{"compound": "KAuCl2(100)", "space_group": "No. 12", "system": "film thickness 4.1 Å", "method": "LDA", "remark": "doubtful: it includes the strain energy of another functional's geometry", "surface energy [J m-2]": 0.12}
{"compound": "Au4Ag2Cd3", "space_group": "No. 12", "method": "r²SCAN", "E_f [eV per atom]": -0.13}
{"compound": "FrRuF6(11-20)", "space_group": "No. 166", "system": "film thickness 12.2 Å", "method": "r2SCAN+D3(BJ)", "calculated energy gap [eV]": 1.99}
{"compound": "GaAl4P2As3", "space_group": "No. 8", "system": "indium at the aluminum position (InAl) (site 3 of 4), substitution level 1/12", "method": "DD-RSH-CAM", "calculated largest eigenvalue gap in the neighborhood of the Fermi level [eV]": 2.265, "calculated HOMO-LUMO energy gap ΔE_HL [eV]": 2.265}